Computed values

cuprous telluride (Cu2Te) in C2/m, No. 12 (temperature: 40) was studied in r²SCAN+rVV10 (remark: without scattering by electrons; metallic, and in good metals electrons carry most of the heat; the lattice part leaves out scattering by electrons, so may be too high), where its highest principal lattice thermal conductivity (LTC) at 40 K from an r2SCAN phonon BTE calculation equals 25.29 W/(m·K), its direction-averaged phonon thermal conductivity of the isotopically pure crystal at 40 K from the Boltzmann transport equation with r2SCAN equals 20.05 W/(m·K), its lattice contribution to the thermal conductivity along a at 40 K (Boltzmann transport, r2SCAN functional) equals 25.28 W/(m·K), its BTE-calculated b-direction phonon thermal conductivity κph at 40 K in r2SCAN equals 24.27 W/(m·K) and its r2SCAN BTE lattice thermal conductivity along c at 40 K equals 9.26 W/(m·K).